Calculations on the reaction Al(C2H5)2(MeCp)* → Al(C2H5)2* + (MeCp)* on Al-terminated D023-ZrAl3(110) with RPBE//rev-vdW-DF2 (remark: a reactant or product has no intact minimum; the reactant is unbound in this method, so this means little) yield a forward barrier E_a,fwd, referenced to the adsorbed reactant of 0.18 eV.
With r²SCAN ΔSCF on r²SCAN+rVV10 geometries, we obtain for an N atom (in C4H12HfN2; bonded to 2 C and Hf, and to Zr of the surface) of the adsorbed product of the step O-H* + O-Hf(NMe2)3* → (O)2Hf(NMe2)2* + HNMe2 (earlier: Hf(NMe2)4 binds at O-H and loses NMe2 as HNMe2) on hydroxylated monoclinic ZrO2(-111), with 4.5 bridging OH per nm² (coverage 0.75 per nm²) (remark: not checked against measurements; the product may have lower forms) a N 1s core-level shift with respect to N bound to 2 C and Hf in gas-phase Hf(NMe2)4 of -0.37 eV, an initial-state component of the N 1s XPS chemical shift with respect to N bonded to 2 C and Hf in gaseous tetrakis(dimethylamido)hafnium of 0.74 eV and an electronic relaxation contribution to the nitrogen 1s core-electron binding energy shift relative to N bound to 2 C and Hf in gas-phase Hf[N(CH3)2]4 of -1.11 eV.